Calculated properties

[r²SCAN] Ca3W2N6 in No. 139, (001)-plane biaxial strain: +1%: mean atomic volume = 13.8 Å3/atom
[GGA-PBEsol] TiSi2C3 in No. 36: harmonic mean of the directional hole effective masses = 1.036 m_0
[HSE] Fe7Pd9 in No. 139, (110)-plane biaxial strain: -0.5% (remark: not the ground state): electronic density of states near the Fermi level (within about 0.4 eV) = 0.196 states/eV per atom, spin polarization around the Fermi energy = 9.43 %, largest single-site spin moment (m_max) = 3.543 μ_B
[r²SCAN] CrTe2 in No. 58 (remark: not the ground state): electronic density of states near the Fermi level (within about 0.2 eV) = 0.482 states/eV per atom, largest single-site spin moment (m_max) = 2.595 μ_B
[r²SCAN] Ga2AlPSe3 in Cm: electron effective mass = 0.16 m_0
[PET-OMat-S (machine-learned potential)] MnOsSi2 in No. 4, under an applied pressure of 6 GPa: mean atomic volume = 12.3 Å3/atom
[r²SCAN] NaPb2GaO4 in No. 121: electron effective mass = 0.55 m_0
[GGA-PBEsol] Ti3Si5Ge in No. 5, uniaxially strained by -0.75% along [100]: calculated band gap Eg = 0.00 eV
[r²SCAN] LaGaSn in No. 191: electronic density of states near the Fermi level (within about 0.2 eV) = 0.316 states/eV per atom
[GGA-PBEsol] Al2WO6 in P-31m: enthalpy of formation = -2.70 eV atom⁻¹
[GGA-PBEsol] PtNi3Ge2 in No. 156: lattice parameter a = 3.987 angstrom, c-axis length = 11.03 angstrom, mass density = 11.29 g/cm^3, average distance from each atom to its closest neighbor = 2.390 angstrom
[PET-MAD-S 1.6 (machine-learned potential)] tetragonal GeS2 in No. 122: bulk modulus B = 25 GPa; vs experimental value: GeS2 (amorphous): bulk modulus 13.5 GPa